{"compound": "a 5-layer stack of MoS2 in AbA BcB AbA CaC AcA stacking", "system": "sites lettered from the bottom, anions in capitals", "method": "HSE06 on r²SCAN+rVV10 geometries", "remark": "not checked against measurements", "CBM energy at the K point referenced to the top-surface vacuum level [eV]": -4.218, "contribution of layer 1 from the bottom to the conduction band minimum [%]": 0.00, "contribution of layer 2 from the bottom to the conduction band minimum [%]": 0.00, "contribution of layer 3 from the bottom to the conduction band minimum [%]": 0.00, "contribution of layer 4 from the bottom to the conduction band minimum [%]": 100, "contribution of layer 5 from the bottom to the conduction band minimum [%]": 0.00}
{"compound": "gaseous GeCl3(OPh)", "method": "PBE0-D3(BJ)", "dipole moment μ [D]": 1.44, "HOMO level [eV]": -7.25, "calculated energy difference between the LUMO and the HOMO [eV]": 5.21, "zero-point vibrational energy [kJ/mol]": 261.6, "S° at T = 298 K [J/(mol K)]": 458, "harmonic frequency of the strongest IR band [cm^-1]": 1254}
{"compound": "unsupported 2-cation-layer (111) slab cleaved from ferroelectric o-ZrO2 (Pca21)", "system": "polar axis along c, 4 × (O → 2 F) per face per 46 Å² cell, face polarity as cut", "method": "one-shot HSE06 on r²SCAN+rVV10 orbitals and geometries", "remark": "not checked against measurements; the film left that phase as it relaxed, and what it became depends on the search; the phase may yet survive in DFT", "slab excess energy over the bulk crystal and isolated HF and H2O at 0 K, divided by the combined area of both faces [J m⁻²]": -1.070, "relative energy (references: monoclinic P21/c bulk, free HF and free H2O, 0 K) [meV per cation]": -701.8, "E(products) − E(reactants) per O replaced by 2 F when the clean slab reacts with HF and liberates H2O [eV]": -1.572}
{"compound": "diffusion of the Si self-interstitial along the (114)[1-10] symmetric tilt grain boundary in C11b WSi2", "method": "DFT (PBEsol)", "remark": "not checked against measurements", "E_segr vs the same defect in bulk WSi2 (<0 = bound) [eV]": -4.13}
{"compound": "amorphous Si3N4 with 4.3 NH2 and 4.3 NH per nm², carrying the product of Ru(tmm)(CO)3 → Ru(tmm)(CO)2* + CO", "system": "H2 adsorbed, surface cell area 1.16 nm²", "method": "transition-state theory on rev-vdW-DF2//r²SCAN+rVV10", "remark": "not checked against measurements; one patch of a glass that a learned potential made; the slab has a lower form", "log10 of the molecular desorption rate constant in s⁻¹ at 350 °C": 13.1, "log10 of the molecular desorption rate constant in s⁻¹ at 450 °C": 13.1}
{"compound": "reaction Sc(Cp)* + H* → Sc* + CpH* on Sc/Si-terminated ScSi(010) (axes c < a < b)", "method": "rev-vdW-DF2", "remark": "this method missed its lab check; the program warned about an electronic state; the saddle is only one stage's, and another may be higher; DFT didn't follow the whole path", "E_a relative to separately adsorbed reactants [eV]": 2.13}
{"compound": "Si(110) surface with all other sites capped by H", "system": "band of the Si-H stretch of SiH bonded to three Si (2 modes per cell) at the reacting site before the step BH3(g) → BH2* + H* (at two bonded surface atoms (bare Si and bare Si)), 1.3 nm² surface cell", "method": "DFT (PBEsol)", "remark": "not checked against measurements; rough, from few k-points", "I_IR per cell (in-plane, x + y) [km/mol]": 140}
{"compound": "gaseous Mg(NHMe)2⁺", "system": "doublet, cation of: bis(methylamido)magnesium", "method": "ωB97X-D3(BJ)", "zero-point vibrational energy [eV]": 2.879}
{"compound": "interstitial O in amorphous In-Ga-Zn-O with an In:Ga:Zn atomic ratio of 3:1:1", "system": "site forming a peroxide O–O dimer in charge state 0, first O bound to In (2.19 Å) and In (2.25 Å), second to Zn (2.05 Å) and In (2.23 Å)", "method": "DD-PBE0", "remark": "a learned potential made the glass; not checked against measurements, and a related check on crystals missed; a single hole may be bound too weakly; one site in one model; includes a lasting rearrangement of the glass", "effective electron–electron correlation energy U [eV]": -0.82}
{"compound": "C6H6/Ru(10-15) adsorption system", "method": "rev-vdW-DF2", "ΔE_ZPE upon adsorption [eV]": -0.05, "net adsorbate charge (Bader partitioning of the electron density) [e]": -0.32, "work function change upon adsorption at one adsorbate per 1.35 nm² [eV]": -0.50, "highest harmonic vibrational frequency of the adsorbate [cm^-1]": 3093}
{"compound": "rutile SnO2", "space_group": "P42/mnm", "system": "Zn on Sn's site", "method": "r2SCAN meta-GGA", "unpaired-electron count n_unp at a net charge of +1": 1, "unpaired-electron count n_unp at a net charge of -1": 1, "unpaired-electron count n_unp at a net charge of -2": 0.0, "μ_Zn in the PAW sphere at defect charge state q = +1 [Bohr magnetons]": 0.08}
{"compound": "diamond (C)", "system": "H_i–As_C, ground-state structure at each charge state q", "method": "r2SCAN meta-GGA", "remark": "the pair may not be bound", "(0/1+) donor level above the valence band [eV]": 2.07, "pressure coefficient of the energy separation from the VBM up to the (+1/0) level [meV/GPa]": -11, "pressure coefficient of the energy separation from the (+1/0) level up to the CBM [meV/GPa]": 17}